Computed values

Lu2Si2O7 (C2/m), Zr on Lu's site; r2SCAN with HSE06 band edges; zero-phonon line energy E_ZPL for capture of a hole by the defect with charge 0: 5.25 eV; reorganization energy for hole capture by the q = 0 defect: 1.10 eV; ⟨ħω⟩ (h⁺ capture, initial q = 0): 78 meV; lower bound on the Huang–Rhys factor S for hole capture in charge state 0: 14.0; classical NMP hole-capture barrier (initial charge state 0): 3.94 eV; luminescence band maximum for radiative capture of a hole by the defect with charge 0: 4.16 eV